We ran GGA-PBE on tetragonal Co₉LaP₄ (I4/mcm) and found that its largest single-site spin moment (m_max) is 1.160 μ_B. When ilmenite CdSnO3 (R-3) (-1% biaxial strain in the (0001) plane) is calculated with PBEsol+D3, the V/N is 12.9 A^3/atom.